Simulation summary

Formula & Symmetry & Case & Theory & Remark & Energy relative to the ferromagnetically initialized configuration [meV per V atom] \\
\hline
HfO8V2W & Cmmm, no. 65 & spin-paired calculation & DFT (r2SCAN) & doubtful: it includes the strain energy of another functional's geometry & 713.2 \\
Pt2Si2VZr & Pmn21, no. 31 & spin-paired calculation & LAK & doubtful: it includes the strain energy of another functional's geometry & 370.8 \\
C6Si5V & P3m1, no. 156 & spin-paired calculation & DFT-LDA & doubtful: it includes the strain energy of another functional's geometry & -2.06 \\
HfS4V & P-6m2, no. 187 & spin-paired calculation & DFT (r2SCAN) & doubtful: it includes the strain energy of another functional's geometry & 193.5 \\
O4VW & Cmmm, no. 65 & (001)-layered antiferromagnetic order & DFT (r2SCAN) & doubtful: it includes the strain energy of another functional's geometry & 37.47 \\
CHf3N3V & Amm2, no. 38 & (001)-layered antiferromagnetic order & optB88-vdW & doubtful: it includes the strain energy of another functional's geometry & 10.15 \\
VAlO3 & R3c & no spin & DFT (PBE) & doubtful & 706.8 \\
Li2O3V & Cc, no. 9 & spin-paired calculation & revPBE & doubtful: it includes the strain energy of another functional's geometry & 153.2 \\
Al3As3V2 & R32, no. 155 & spin-paired calculation & MS2 & doubtful: it includes the strain energy of another functional's geometry & 253.5 \\
Se4VW & P21/c, no. 14 & spin-paired calculation & r2SCAN+rVV10 & doubtful: it includes the strain energy of another functional's geometry & 340.1 \\
As2LaLiV & Pmmm, no. 47 & spin-paired calculation & WC & doubtful: it includes the strain energy of another functional's geometry & 221.9 \\
LiVF5 & C2/c & no spin & DFT (PBE) & - & 294.5 \\
ScVSn2 & Pmn21 & no spin & DFT (PBE) & doubtful: it includes the strain energy of another functional's geometry & 131.9 \\
InSe4V & P21/c, no. 14 & spin-paired calculation & DFT (PBE) & doubtful: it includes the strain energy of another functional's geometry & 174.4 \\
O2V & Imma, no. 74 & spin-paired calculation & DFT (r2SCAN) & doubtful: it includes the strain energy of another functional's geometry & 326.6 \\
NbO4V & I41md, no. 109 & (001)-layered antiferromagnetic order & DFT (r2SCAN) & doubtful: it includes the strain energy of another functional's geometry & 63.79 \\
C2SrV2 & P4mm, no. 99 & spin-paired calculation & PW91 & doubtful: it includes the strain energy of another functional's geometry & 1.42 \\
SnTe4V & P3m1, no. 156 & spin-paired calculation & LDA (VWN) & doubtful: it includes the strain energy of another functional's geometry & 99.13 \\
S4SnV & P3m1, no. 156 & (0001)-layered antiferromagnetic order & DFT-LDA & doubtful: it includes the strain energy of another functional's geometry & 0.21 \\
HfSSe3V & P3m1, no. 156 & spin-paired calculation & DFT-LDA & doubtful: it includes the strain energy of another functional's geometry & -0.19 \\
cubic PbVO3 & Pm-3m & spins alternating (111) planes & DFT (r2SCAN) & doubtful: it includes the strain energy of another functional's geometry & 95.18 \\
HfS8V2Zr & P2/m, no. 10 & spin-paired calculation & LDA (VWN) & doubtful: it includes the strain energy of another functional's geometry & -26.05 \\
NbO8TaV2 & Pm, no. 6 & spin-paired calculation & DFT-LDA & doubtful & 141.8 \\
STe2V2 & P-6m2, no. 187 & (0001)-layered antiferromagnetic order & optB86b-vdW & doubtful: it includes the strain energy of another functional's geometry & 0.23 \\